DFT results

compound, method, remark, result
single W adatom on Ru(0001) with 0.25 ML Zn substituted into the top layer, PBEsol, not checked against measurements; the added element's arrangement is assumed, hopping diffusion barrier E_hop along the lowest-barrier direction 1.808 eV
single W adatom on Cl-covered Cu(100) (θ_Cl = 0.25 ML), PBEsol, "not checked against measurements; the adatom is metastable, as it's lower once it enters or rearranges the surface; it may sink or react before it hops; functionals disagree on its spin; the added element's arrangement is assumed", hopping diffusion barrier E_hop along the lowest-barrier direction 0.589 eV
Nb adatom on bare TiC(100), r²SCAN+rVV10, this method missed its lab check on barriers, hopping diffusion barrier E_hop along the lowest-barrier direction 0.824 eV
Sb monomer on W(211), PBEsol, the same calculation in r2SCAN+rVV10 missed its lab check on barriers, hopping diffusion barrier E_hop along the lowest-barrier direction 0.408 eV; hopping diffusion barrier E_hop along the next-easiest direction after the easiest 1.443 eV
a single Al adatom on monolayer MoTe2, r²SCAN+rVV10, this method missed its lab check on barriers, hopping diffusion barrier E_hop along the lowest-barrier direction 0.258 eV